Calculated properties

HSE06 gives a V_N–2H complex near the interface of Si3N4 on the polar GaN faces (N-face (000-1) GaN/a-Si3N4 interface 2, 1.4 Å into the Si3N4) (remark: one site in one model; the passivant doesn't stay bonded at the defect; not checked against measurements) a binding energy (positive if bound) relative to 2 separate atoms of interstitial H 1.8 Å into the amorphous Si3N4 (Fermi level at the VBM of GaN) of -2.19 eV and a binding energy (positive if bound) relative to 2 separate atoms of interstitial H 1.8 Å into the amorphous Si3N4 (Fermi level at mid-gap of GaN) of -2.19 eV.